crystal	space group	functional	11 component of the elastic stiffness tensor in Voigt notation [GPa]	12 component of the elastic stiffness tensor in Voigt notation [GPa]	13 component of the elastic stiffness tensor in Voigt notation [GPa]	22 component of the elastic stiffness tensor in Voigt notation [GPa]	23 component of the elastic stiffness tensor in Voigt notation [GPa]	33 component of the elastic stiffness tensor in Voigt notation [GPa]
ordered IrGa0.5Al1.5	Pmc2_1	r2SCAN meta-GGA	286	158	146	283	98.4	213